Computed values

At the DFT-PBE level, Pb$_{3}$STe$_{2}$ in I4/mmm, #139 (+2.4% strain along the [001] axis, no transverse cell relaxation) shows an E$_{strain}$ of 5.549 meV/atom and a uniaxial normal stress (compression negative) of 2.084 GPa.
According to CHGNet 0.3.0 (machine-learned potential), TiCo6Ge3Si3 in P3m1 (-2% biaxial strain in the (0001) plane) has an E$_{strain}$ of 6.760 meV/atom and a ⟨σ$_{∥}$⟩ (tension positive) of -4.490 GPa.
According to PBE+D3(BJ), ordered W$_{0.5}$Mo$_{0.5}$Se$_{2}$ in P$\bar{6}$m2, #187 (shear strain of +3.6% between the [1$\bar{1}$00] and [11$\bar{2}$0] directions) has an E$_{strain}$ of 6.165 meV/atom and a shearing stress of 2.767 GPa.
According to SevenNet-0+D3(BJ) (machine-learned potential), SnCdCu$_{2}$O$_{4}$ in C2/m, #12 (ε$_{biax}$ = -1.2% in the (100) plane) has an E$_{strain}$ of 1.949 meV/atom and a ⟨σ$_{∥}$⟩ (tension positive) of -1.853 GPa.
At the SevenNet-0 (machine-learned potential) level, Ti$_{2}$HfSr$_{3}$O$_{9}$ in P4/mmm, #123 (+2.4% uniaxial strain parallel to [001]) shows an E$_{strain}$ of 5.792 meV/atom and a uniaxial normal stress (compression negative) of 5.828 GPa.
At the PET-OMAD-S (machine-learned potential) level, Ru$_{3}$NbTa$_{2}$ in P4/mmm, #123 (ε$_{biax}$ = -1% in the (001) plane) shows an E$_{strain}$ of 1.728 meV/atom and a ⟨σ$_{∥}$⟩ (tension positive) of -1.894 GPa.
According to DFT (LDA), TiSnSr$_{2}$O$_{6}$ in I4/m, #87 (ε$_{biax}$ = -1.5% in the (100) plane) has an E$_{strain}$ of 6.457 meV/atom and a ⟨σ$_{∥}$⟩ (tension positive) of -5.775 GPa.
At the PET-OMat-S (machine-learned potential) level, Si$_{2}$CGe in R3m, #160 (+1.5% uniaxial strain parallel to [0001]) shows an E$_{strain}$ of 1.739 meV/atom and a uniaxial normal stress (compression negative) of 2.417 GPa.
At the PBE+D3(BJ) level, In$_{6}$Te$_{2}$Se$_{3}$S in Cm, #8 (ε$_{biax}$ = -1.5% in the (010) plane) shows an E$_{strain}$ of 2.323 meV/atom and a ⟨σ$_{∥}$⟩ (tension positive) of -0.804 GPa.
At the PET-MAD-S 1.6 (machine-learned potential) level, Zr$_{2}$Si in I4/mcm, #140 (ε$_{biax}$ = +3% in the (001) plane) shows an E$_{strain}$ of 25.23 meV/atom and a ⟨σ$_{∥}$⟩ (tension positive) of 6.805 GPa.
According to DFT (LDA), SnHfS$_{2}$Se$_{2}$ in P3m1, #156 (ε$_{biax}$ = -3.6% in the (0001) plane) has an E$_{strain}$ of 30.92 meV/atom and a ⟨σ$_{∥}$⟩ (tension positive) of -6.127 GPa.
According to PET-OMAD-S+D3(BJ) (machine-learned potential), ordered Al$_{0.25}$In$_{0.75}$N in Cm, #8 (ε$_{biax}$ = -2.25% in the (010) plane) has an E$_{strain}$ of 11.00 meV/atom and a ⟨σ$_{∥}$⟩ (tension positive) of -5.491 GPa.